compound, symmetry, functional, net magnetization [Bohr magnetons per atom]
BaPdS2, Cmcm, HSE, 0.00
Ge₄P₆Ra₃, No. 11, r²SCAN, 0.00